Computed values

r2SCAN+rVV10 gives Co ad-cluster of 4 atoms on Ti(0001) (before reaction with the surface) (remark: this method missed its lab check; the slab's magnetism may be an artefact; its magnetic state differs between methods) an energy of the heaped or upright form less the flat-lying form of 1.58 eV. HSE06+D3(BJ)//r2SCAN+rVV10 gives Cu 6-mer on Si(111) with a complete CH$_3$ termination of one CH$_3$ on every top Si atom (before reaction with the surface) (remark: the same calculation in r2SCAN+rVV10 missed its lab check) an energy of the heaped or upright form less the flat-lying form of -0.02 eV. rev-vdW-DF2 predicts that Ag_4 cluster on the clean InP(110) surface (before reaction with the surface) (remark: the same calculation in r2SCAN+rVV10 missed its lab check; an atom lies within the surface; the flat form isn't level) has an energy of the heaped or upright form less the flat-lying form of -0.02 eV. DFT-PBEsol predicts that Rh_4 cluster on β-Si$_3$N$_4$(10-10) with 4.5 NH$_2$ and 4.5 NH groups per nm² (before reaction with the surface) (remark: the same calculation in r2SCAN+rVV10 missed its lab check; may include a change of the surface itself; an atom lies within the surface; a lower flat form between the capping groups may have been missed; the flat form isn't level) has an energy of the heaped or upright form less the flat-lying form of -1.12 eV.